First-principles data

| formula | space group | case | theory | remark | result | experiment |
|---|---|---|---|---|---|---|
| AgBrCl | Cm | sheet, 1 layer | HISS | - | DOS near EF (about ±0.2 eV) 0.849 states/eV per atom | - |
| Al8RhIr2 (001) surface | Immm | film 5.7 angstroms in thickness | HSE06 | - | DOS near EF (about ±0.2 eV) 0.300 states/eV per atom | - |
| NiTi2 | Fd-3m | - | N12 | doubtful: it includes the strain energy of another functional's geometry | formation enthalpy -0.2 eV/atom | formation enthalpy -20 kcal/mol (298 K) |
| Ga3AlIn2Se6 | Cm | - | PET-OMAD-S+D3(BJ) (machine-learned potential) | - | B0 33 GPa | - |
| In3ZnBa | I4mm | Mg substituting for Zn (Mg_Zn), on 1 of 5 sublattice sites | PBEsol | - | DOS near EF (about ±0.4 eV) 0.372 states/eV per atom | - |
| KNa2P | Pmmn | (100) surface, 19.6 Å film | r²SCAN | - | electron affinity (EA) 2.8 eV | - |
| wolframite-type VInO4 | P2/c | Te substituting for In (Te_In), on 1 of 4 sublattice sites | HSE06 | - | calculated ε(lowest unoccupied) − ε(highest occupied) 2.117 eV; total magnetic moment per cell 1 μ_B; maximum local spin moment 0.953 μ_B | - |
| ZnAlNO | Pmc21 | Cl substituting for O, 1 in 8 | AM05 | doubtful: it includes the strain energy of another functional's geometry | energy of substitution 5.1 eV | - |